Simulation summary

Ta3Co2B3Te in C2/m, wavelength: 633, thickness: 10 by r²SCAN+rVV10 -> yellowness b* 2, chroma C* 2, share of sunlight that a flat surface absorbs 47 %, transmittance of daylight through a film 10 nm thick 21 %, width of the hyperbolic range of photon energy 0.00 eV, contrast of the reflectance between polarisations at 633 nm 7 points